Compound; Symmetry; System; Method; Remark; Result
hexagonal BN; -; O(N)-Be(B) complex, at the measured lattice, charge 0; DFT-r2SCAN; -; "Bader charge of B (one atom 3.6 Å from the defect's centre) 2.22 e; Bader charge of N (one atom 3.7 Å from the defect's centre) -2.22 e"
wurtzite AlN; P63mc, #186; Hf(Al)-B(Al) complex, charge +1, atom: B with 4 N at 1.63 to 1.69 Å, part of the defect; DFT-r2SCAN; -; Bader charge of B (ground state) 2.14 e
wurtzite GaN; P63mc; B on Ga's site next to interstitial Li, charge +1, atom: B with 4 N at 1.58 to 1.78 Å and 1 Li at 2.11 Å, part of the defect; DFT-r2SCAN; -; Bader charge of B (ground state) 2.13 e
B on Ti's site in amorphous Ti47N33O20; -; mean over sites; DFT-r2SCAN; a learned potential made the glass; "Bader charge of B 1.56 e; Bader volume of B 4.2 Å³; magnetic moment of B 0 μB; distance from B to its nearest atom 1.48 Å"
bare Co(0001); -; B atom (bonded to 3 Cl, and to 3 Co of the surface) of intact adsorbed BCl3, coverage 1.19 per nm²; r2SCAN on r2SCAN+rVV10 geometries; at best metastable, as a reacted form is lower; "Bader charge of B (ground state) 1.24 e; Bader charge of B (with the core hole, counting its charge) 0.06 e; adsorbate's gain of Bader electrons with the core hole (which overstates the charge transfer) 0.98"
AlMo3; Pm-3n, #223; point defect B(i), most stable site, B next to 5 Mo and 2 Al; DFT-r2SCAN; -; "Bader charge of B -1.27 e; Bader volume of B 10.5 Å³"
additional B atom in a-TiN; -; in one cell, at the most stable site, with nearby atoms N 1.48, Ti 2.23, Ti 2.43, Ti 2.44, Ti 2.48, Ti 2.58, Ti 2.63, Ti 2.67, Ti 2.83 Å away; DFT-r2SCAN; a learned potential made the glass; "Bader charge of B -0.45 e; rough partial volume of B 1.0 Å³; largest displacement of a host atom (one of Ti) 1.09 Å"